* amorphous SiO2 of ordinary density, built by bond switching, one NH3 molecule, at one cell's lowest site, centred 2.11 Å from the nearest atom of the undisturbed glass, closest contact N to Si 1.90 Å, at rest: r²SCAN+rVV10 (remark: the glass is a bond-switching model) total Bader charge of the molecule 0.06 e, longest intramolecular bond length 1.024 Å, greatest distance moved by any atom of the glass 0.38 Å, host strain energy 1.76 eV